First-principles data

Formula  Case  Functional  Remark  Apparent activation energy relative to the separated reactants [eV]  E_a from the adsorbed state [eV]  ΔE_TS = E_TS(with inhibitor) − E_TS(without inhibitor), best site on each surface [eV]  ΔE, separated reactants → adsorbed products [eV]  Overall reaction energy, separated reactants to separated products [eV]
dried amorphous SiO2, with strained, exposed Si and 1.4 free OH per nm²  reaction O-H* + HfCl4 → O-HfCl3* + HCl at a full inhibitor layer of (dimethylamino)trimethylsilane (bound by SiMe3(NMe2) → SiC3H9* + C2H6N*; 0.7 per nm²), 1.45 nm² cell  HSE06-D3(BJ)//r2SCAN+rVV10  not checked against measurements; one patch of a glass that a learned potential made; the slab has a lower form  -0.39  0.68  0.03  -0.78  -0.53